Compound  Space group  System  Theory  Remark  Result
cubic PtBiSb  P2_13, no. 198  neutral Bi antisite on the Pt site, supercell of 24 atoms  r2SCAN meta-GGA  -  density of states within about 0.4 eV of the Fermi level 0.370 states/eV per atom
orthorhombic CsRbTlSb  Imm2, no. 44  (010)-oriented surface, thickness t = 9.3 Å  r2SCAN meta-GGA  -  surface energy 0.25 J/m²
La2Rh3CuGa4  P-4m2  Pt substituting for Rh (4-fold site), 8.33% Pt  HSE06 hybrid DFT  -  density of states within about 0.4 eV of the Fermi level 0.566 states/eV per atom
tetragonal NaBTiO4  I-4, no. 82  Zn on the B site, site fraction 1/5  HSE06 hybrid DFT  -  calculated widest gap near the Fermi level 5.625 eV; calculated gap between filled and empty levels 0.000 eV; net spin moment of the cell 1 μB; largest spin moment on one atom 0.120 μB
monoclinic Mg8Ni5PdCu2  P2/m, no. 10  -  MACE-MPA-0 (machine-learned potential)  -  transverse speed of sound in a polycrystal 2.537 km/s; elastic Debye temperature 344.4 K
monoclinic MgHf5N6  C2/m, no. 12  (010)-oriented surface, thickness t = 14.2 Å  r2SCAN meta-GGA  -  mean distance to the nearest neighbour 2.194 Å; distance between the film's outermost nuclei 12.65 Å; shortest distance between two atoms 2.085 Å
tetragonal Li2BaSiTe4  I-42m, no. 121  neutral Si antisite on the Li site, 32-atom host supercell, chemical potentials taken from the elemental phases  DFT (PBEsol)  -  formation energy 3.33 eV
tetragonal YPdBi2  P4/nmm, no. 129  -  r2SCAN meta-GGA  -  volume 25.4 Å³ per atom
monoclinic SrCO3  P2_1/m, no. 11  (010)-oriented surface, thickness t = 7.6 Å  TPSS  doubtful: it includes the strain energy of another functional's geometry  surface energy 0.62 J/m²
2H-ScCuO2  P63/mmc  V substituting for Sc, 1 in 8  r2SCAN+rVV10  doubtful: the run may have ended in a false, metastable or unconverged electronic or spin state  substitution energy 3.40 eV
Cu2SiS3  -  (010) thin film, ~11 Å thick, indexed on the ordered crystal's axes, outermost S replaced by Se  HSEsol  -  calculated smallest direct gap 1.129 eV
triclinic In2Al2AsSb3  P1, no. 1  -  PET-OMAD-S+D3(BJ) (machine-learned potential)  -  bulk modulus 53 GPa
Mg3ZnGa4  P-1  neutral Zn-on-Ga antisite, 32-atom cell, from the pure elements  r2SCAN-L  doubtful: it includes the strain energy of another functional's geometry  formation energy -0.05 eV
rhombohedral Ba2NF  R-3m, no. 166  (10-10)-oriented surface, thickness t = 3.4 Å  r2SCAN meta-GGA  -  mean distance to the nearest neighbour 2.413 Å; distance between the film's outermost nuclei 2.945 Å; shortest distance between two atoms 2.189 Å
monoclinic SrCa5O6  C2/m, no. 12  (010)-oriented surface, thickness t = 15.4 Å  SOGGA  doubtful: it includes the strain energy of another functional's geometry  surface energy 1.64 J/m²
In6P2As3Sb  P-4m2  neutral In-on-As antisite (site 2 of 2), 24-atom cell  r2SCAN meta-GGA  -  mean outward shift of the defect site's first shell of neighbours 0.135 Å; largest shift of a host atom 0.163 Å
tetragonal FeRh2Pt  I-4m2, no. 119  (100)-oriented surface, thickness t = 5.7 Å  r2SCAN meta-GGA  -  net magnetic moment 1.37 μB per atom
Pd7Cu2  P-31m  Zn substituting for Cu, 16.7% Zn  HSE06 hybrid DFT  -  density of states within about 0.4 eV of the Fermi level 0.731 states/eV per atom
trigonal TaV3Ga2C2  P3m1, no. 156  (11-20)-oriented surface, thickness t = 7.4 Å  r2SCAN meta-GGA  -  work function 3.77 eV
tetragonal Rb2CdF4  I4/mmm, no. 139  (001)-oriented surface, thickness t = 20.7 Å  HSE06 hybrid DFT  -  calculated smallest direct gap 6.658 eV
tetragonal AgAlTe2  I-42d, no. 122  vanadium on the Al site, site fraction 1/8  r2SCAN meta-GGA  -  net spin moment of the cell 2 μB; largest spin moment on one atom 2.099 μB
YTe2  -  (100) thin film, thickness ~11 Å, S replacing the outermost Te atoms  BEEF-vdW  doubtful  density of states within about 0.2 eV of the Fermi level 0.332 states/eV per atom
NbPt2  -  (110) thin film, thickness ~10 Å, Hf replacing the outermost Nb atoms  DFT-LDA  -  work function 4.48 eV
hexagonal ScTe  P6_3/mmc, no. 194  Bi on the Sc site, site fraction 1/16  r2SCAN+SOC  doubtful: it includes the strain energy of another functional's geometry  substitution energy 3.65 eV